PET-MAD-S 1.6 (machine-learned potential) run on trigonal Cs2LiRhF6 (P-3m1) finished: lowest optical phonon at the zone centre (negative if imaginary) = 43.12 cm⁻¹
DFT (r2SCAN) run on tetragonal In3Ga2N5 (I-4m2) finished: density = 6.669 g/cm³, mean distance to the nearest neighbour = 2.047 Å, lattice constant a = 3.377 Å, lattice constant c = 24.19 Å, mean distance from the N site to its 4 nearest neighbours = 2.080 Å